First-principles data

- RhCu₃ (space group Pmm2): PET-MAD-S 1.6 (machine-learned potential) shear modulus (Hill average) 64.54 GPa, Young's modulus (Hill average) 170.3 GPa, Poisson's ratio (Hill average) 0.319, longitudinal speed of sound in a polycrystal 4.931 km/s, transverse speed of sound in a polycrystal 2.543 km/s, elastic Debye temperature 368.1 K
- BaSrAu₂Sn (space group C2): r²SCAN density 8.445 g/cm³, mean distance to the nearest neighbour 3.065 Å, mean distance from Ba to its 15 nearest neighbours 3.688 Å, mean distance from Sr to its 15 nearest neighbours 3.682 Å
- TiMoGeC3 (space group P3m1), +1.6% biaxial strain in the (0001) plane: HISS volume 13 Å³/atom
- GeSiC₂ (space group R3m), external pressure of 10 GPa: r²SCAN lattice constant a 3.102 Å, lattice constant c 15.91 Å, density 4.685 g/cm³, mean distance to the nearest neighbour 1.749 Å, shortest distance from Si to its first shell of neighbours 1.897 Å, longest distance from Si to its first shell of neighbours 1.897 Å
- GaInAsSb (space group P3m1), (11-20) in-plane biaxial strain of +1.5%, no out-of-plane cell relaxation: PBE0+SOC energy relative to the unstrained cell 5.519 meV/atom, mean in-plane stress, positive in tension 1.960 GPa
- ScBiAs₂O₈ (space group Pnc2): GAM hole mass (harmonic mean over directions) 0.975 m_e
- CaLi₄P₂ (space group R-3m): r²SCAN density 1.859 g/cm³, mean distance to the nearest neighbour 2.563 Å, lattice constant a 4.219 Å, lattice constant c 22.57 Å, mean distance from the Li site to its first shell of neighbours 2.643 Å
- Hg₂SeTe (space group Pmn2₁): r²SCAN density 7.784 g/cm³, mean distance to the nearest neighbour 2.718 Å, lattice constant a 4.514 Å, lattice constant b 9.031 Å, lattice constant c 6.361 Å, mean distance from the Hg site to its 4 nearest neighbours 2.764 Å
- Ni₃SnN (space group Pm-3m), (111) in-plane biaxial strain of +3%: r²SCAN (remark: without LO-TO splitting) top optical phonon 477 cm-1
- Rb₂TlInBr₄ (space group P2/m): HSE06 computed band gap 3.5 eV
- Li₂HfI₆ (space group R-3): rev-vdW-DF2 computed smallest direct gap 2.185 eV
- Zn₈SeTe₇ (space group P3m1): GGA-PBEsol bulk modulus 51 GPa